compound & system & method & remark & result \\
\hline
amorphous In-Ga oxide (In:Ga = 1:2) & O atom (bonded to 2 In and 1 Ga; to 3 In and 1 Ga without the defect; 2.24 Å from the defect) at an O vacancy (charge +2; the missing O was bonded to 2 In and 1 Ga; nearest metals Ga at 2.2 Å, In at 2.5 Å, Ga at 2.5 Å, In at 2.9 Å and In at 3.5 Å) & r2SCAN & not checked against measurements; a learned potential made the glass; without the cell's charged background, about 0.2 eV higher per unit of positive charge; with the core hole its sign may differ & O 1s XPS binding energy shift (initial-state approximation) referenced to the mean of all O sites in the defect-free film -0.30 eV; initial-state O 1s core-level binding energy shift relative to the same atom in the defect-free structure 0.01 eV \\
In-Zn-O in the amorphous phase (In:Zn at. ratio 2:1) & In atom (bonded to 6 O at 2.08 to 2.41 Å) (the lower in coupling of 2 such), defect-free, quenched sample 7 & r2SCAN & such values missed their lab check, which had only other elements; a learned potential made the glass & ¹¹⁵In NMR quadrupolar coupling parameter C_Q -327 MHz; electric-field-gradient (EFG) asymmetry η 0.54 \\
clean (111) surface of iridium & surface Ir atom (bonded to 9 Ir, and to C of the adsorbate; level with the adsorbate-free surface's top heavy atom) beside the adsorbed product of the step C5H5* → C5H4* + H* (earlier: Cp is adsorbed alone), coverage 0.98 per nm² & r2SCAN+rVV10 & the product may have lower forms & shortest Ir–Ir bond length 2.62 Å; maximum bond distance r$_{max}$(Ir–Ir) 2.86 Å; Ir–C bond length to the adsorbate 2.08 Å \\
(101)-oriented α-cristobalite SiO$_2$ with 4.9 × 10¹⁴ surface F atoms/cm² & C atom (bonded to 3 H and Si; one of 2 alike) of intact adsorbed SiMe2(NMe2)2, coverage 0.61 per nm² & PBEsol ΔSCF on r2SCAN+rVV10 geometries & not checked against measurements & C 1s core-level shift with respect to C bound to 3 H and Si in gaseous bis(dimethylamino)dimethylsilane 0.94 eV \\
clean (0001) surface of cobalt & surface Co atom (bonded to 9 Co, and to N and C of the adsorbate; 0.2 Å above the adsorbate-free surface's top heavy atom) beside the adsorbed product of the step NMe2* → MeN=CH2* + H* (earlier: NMe2 is adsorbed alone), coverage 1.19 per nm² & RPBE ΔSCF on r2SCAN+rVV10 geometries & its lab check passed, but had no case like this; the product may have lower forms; about the mean of a spin-split line & XPS chemical shift of Co 2p3/2 from the substrate component 0.05 eV \\
Pd_3 cluster on monolayer MoTe$_2$ & lowest form found, unreacted with the surface & r2SCAN+rVV10 & this method missed its lab check; a much lower form may have been missed; rests on an intact structure that is metastable against reacting with the surface & energy gain per atom on clustering of isolated adatoms (positive if clustering is favorable) 0.11 eV; binding energy of one atom to the rest of the adsorbed cluster, relative to an isolated adatom (positive if bound) 0.52 eV; average binding energy per atom of the supported cluster, free-atom reference (positive = bound) 2.98 eV \\
cleavage of AlCl₃* into AlCl₂* and Cl* on NiAl(110) with Al/Ni termination and 3.0 preadsorbed EtCp per nm² & in-plane cell area 1.64 nm² & harmonic transition-state theory on rev-vdW-DF2 & this method missed its lab check on clean surfaces' barriers; any barrier to entering the layer is left out; may be too fast, as any rise to the separated fragments isn't counted & decadic logarithm of the reactive sticking coefficient at 300 °C in the absence of blocking by the layer 0.0 \\
In-Ga-Zn oxide (amorphous, 3:2:1 metal atomic ratio) & Ga atom (neighbours O at 1.84, 1.84 and 1.85 Å; H at 1.63 Å; nearest metal In at 3.04 Å; 1.63 Å from the defect) at an O vacancy holding one H (charge +1; as H on metal; the missing O was bonded to 1 In, 2 Ga and 1 Zn; nearest metals Ga at 1.9 Å, In at 2.4 Å, Zn at 2.5 Å, Ga at 2.6 Å and Ga at 3.5 Å) & LAK ΔSCF on r2SCAN geometries & not checked against measurements; a learned potential made the glass; without the cell's charged background, about 0.2 eV higher per unit of positive charge & Ga 2p chemical shift in binding energy, referenced to the average of all Ga sites in the defect-free film 0.36 eV \\